hybrid DFT (HSE06) predicts that the (10-10) facet of trigonal Ba3MnSb2O6 (P-3m1, No. 164) (10.0 Å thick) has a net magnetic moment of 0.42 μB per atom.
DFT (LDA) predicts that a (001) thin film of Pt5Ni4 (approx. thickness: 8 Å, orientation: {210} (parent cubic basis), substitution: Au for outermost Ni) has a net magnetic moment of 0.24 μB per atom.
DFT (r2SCAN) gives the (101) surface of NaFeP (P4/nmm) (9.8 Å film) (remark: doubtful: the cells may be in different spin or electronic states, so their differences needn't come from the stated change) a net magnetic moment of 0.28 μB per atom.
DFT-PBEsol gives the (10-11) facet of rhombohedral Fe7Pt6 (R-3m, No. 166) (8.1 Å thick) a net magnetic moment of 1.69 μB per atom.
DFT (LDA) gives monoclinic Ru2IrCo2 (Cm, No. 8) a net magnetic moment of 0.29 μB per atom.
DFT-PBEsol predicts that cubic Fe8Co4Si3Ge (P-43m, No. 215) has a net magnetic moment of 1.22 μB per atom.
DFT (r2SCAN) predicts that the (001) facet of monoclinic K2IrBr6 (C2/m, No. 12) (5.9 Å thick) has a net magnetic moment of 0.11 μB per atom.
DFT (r2SCAN) gives the (110) facet of cubic HfRuFeGa (F-43m, No. 216) (8.6 Å thick) a net magnetic moment of 0.42 μB per atom.
DFT-PBEsol gives a (100) film of YMnSiN (about 7 Å thick (on the ordered crystal's own axes), with Co for the outermost Mn) a net magnetic moment of 0.25 μB per atom.
DFT-PBEsol gives the (11-20) facet of trigonal Fe2Si (P-3m1, No. 164) (7.8 Å thick) a net magnetic moment of 0.89 μB per atom.
hybrid DFT (HSE06) predicts that the (110) facet of tetragonal HfZr3VN5 (I4mm, No. 107) (9.0 Å thick) (remark: not the ground state) has a net magnetic moment of 0.25 μB per atom.
DFT (r2SCAN) gives tetragonal FeCo2Pt3Ni2 (P4mm, No. 99) a net magnetic moment of 1.23 μB per atom.
optPBE-vdW predicts that a (110) thin film of Ru2CoCuAl4 (thickness ~8 Å, Ir replacing the outermost Al atoms) has a net magnetic moment of 0.12 μB per atom.
r2SCAN+D3(BJ)-ATM predicts that tetragonal Mg3Sc4Rh (P4/mmm, No. 123) (remark: doubtful) has a net magnetic moment of 0.13 μB per atom.
DFT (r2SCAN) gives the (110) facet of tetragonal FePd2Cu (P4/mmm, No. 123) (3.8 Å thick) a net magnetic moment of 1.02 μB per atom.
DFT (r2SCAN) gives the (001) surface of Mn6FeCo5 (Immm) (11.9 Å film) a net magnetic moment of 2.59 μB per atom.
vdW-DF2 gives the (11-20) facet of hexagonal Co2PdNi (P-6m2, No. 187) (3.8 Å thick) a net magnetic moment of 1.20 μB per atom.
DFT-PBEsol gives the (11-20) facet of rhombohedral IrRh2CoAl4 (R-3m, No. 166) (6.2 Å thick) a net magnetic moment of 0.07 μB per atom.
hybrid DFT (HSE06) gives trigonal Li3TbBi2 (P-3m1, No. 164) a net magnetic moment of 1.00 μB per atom.
DFT (LDA) gives the (100) facet of tetragonal BaWFeP2 (I-4m2, No. 119) (3.8 Å thick) a net magnetic moment of 0.41 μB per atom.
DFT (r2SCAN) predicts that the (101) facet of tetragonal Fe5Pt4Pd (P4/mmm, No. 123) (10.6 Å thick) has a net magnetic moment of 1.82 μB per atom.
AM05 predicts that hexagonal HfMn6Sn6 (P6/mmm, No. 191) has a net magnetic moment of 0.98 μB per atom.
HSEsol predicts that the (101) surface of U2N2Te (I4/mmm) (3.7 Å film) has a net magnetic moment of 0.80 μB per atom.
DFT (r2SCAN) predicts that the (001) surface of CrCo2 (Cmcm) (3.9 Å film) (remark: doubtful) has a net magnetic moment of 0.04 μB per atom.
vdW-DF predicts that the (100) surface of LaVNiP2 (I-4m2) (7.6 Å film) has a net magnetic moment of 0.38 μB per atom.
HISS gives the (110) surface of FeCo4Ge (C2/m) (12.6 Å film) a net magnetic moment of 1.78 μB per atom.
DFT (LDA) predicts that the (11-20) facet of rhombohedral RbGdO2 (R-3m, No. 166) (5.3 Å thick) has a net magnetic moment of 1.75 μB per atom.
DFT (r2SCAN) predicts that a (001) film of Ba2CuP2O8 (about 13 Å thick, with S for the outermost O) has a net magnetic moment of 0.08 μB per atom.
DFT-PBEsol gives the (001) facet of monoclinic NiV2O6 (C2/c, No. 15) (10.6 Å thick) a net magnetic moment of 0.22 μB per atom.
r2SCAN+rVV10 predicts that the (110) facet of tetragonal Fe2PtPdNi2 (P4/mmm, No. 123) (3.7 Å thick) has a net magnetic moment of 1.47 μB per atom.
r2SCAN+rVV10 predicts that monoclinic Cr3Pd7 (C2/m, No. 12) (remark: not the ground state) has a net magnetic moment of 1.06 μB per atom.
optB88-vdW predicts that the (11-20) facet of trigonal BaRuPtO6 (P312, No. 149) (5.3 Å thick) has a net magnetic moment of 0.00 μB per atom.